DFT results

According to HSE06, W on Ge's site in cristobalite-like GeSe2 (I-42d) has a shortest W–Se bond length, q = +2 of 2.32 Å, a Δr(W) from the lattice site, q = +2 of 0.02 Å, a shortest W–Se bond length, q = +1 of 2.35 Å, a Δr(W) from the lattice site, q = +1 of 0.01 Å, a shortest W–Se bond length, q = 0 of 2.35 Å and a Δr(W) from the lattice site, q = 0 of 0.01 Å.